| formula | system | functional | ∠(Be–H–Be) [°] |
|---|---|---|---|
| α-beryllia | H–F complex (H_i–F_O), charge 0, Cs symmetry, atom: the defect's H, with 2 Be as neighbours | r²SCAN | 165 |